{"compound": "yttrium aluminum garnet (Al5Y3O12)", "system": "Cr at the Y position (CrY)", "method": "DD-RSH-CAM", "shortest Cr–O separation, defect charge +3 [Å]": 1.89, "Cr off-site displacement, q = +3 [Å]": 0.60, "shortest Cr–O separation, defect charge +2 [Å]": 1.88, "Cr off-site displacement, q = +2 [Å]": 0.62, "shortest Cr–O separation, defect charge 0 [Å]": 1.97, "Cr off-site displacement, q = 0 [Å]": 0.58}
{"compound": "Cr substituting for W next to O substituting for Se in free-standing single-layer 2H-WSe2", "method": "hybrid DFT (HSE06)", "remark": "such sites, shapes and spins missed their lab check", "distance from Cr to the nearest O atom, charge state q = +1 [Å]": 2.03, "Bader charge of Cr for the defect in charge state +1 [e]": 1.20, "distance from O to the nearest W atom, charge state q = +1 [Å]": 2.01, "Bader charge of O for the defect in charge state +1 [e]": -1.16}